Simulation summary

- wurtzite aluminum nitride (P6₃mc, No. 186), H interstitial (Hᵢ), in the lowest-energy configuration along its migration path: hybrid DFT (HSE06) (remark: not checked against measurements) lowest principal value of the elastic dipole (positive if it expands the crystal) (charge -1, Fermi level at the valence band top) 2.5 eV, middle principal value of the elastic dipole (positive if it expands the crystal) (charge -1, Fermi level at the valence band top) 6.9 eV, highest principal value of the elastic dipole (positive if it expands the crystal) (charge -1, Fermi level at the valence band top) 6.9 eV
- beta-Ga2O3 (C2/m), interstitial He, in the lowest form on its migration path: DFT (r2SCAN) (remark: not checked against measurements) lowest principal value of the elastic dipole (positive if it expands the crystal) (charge 0) 2.3 eV, middle principal value of the elastic dipole (positive if it expands the crystal) (charge 0) 5.9 eV, highest principal value of the elastic dipole (positive if it expands the crystal) (charge 0) 7.6 eV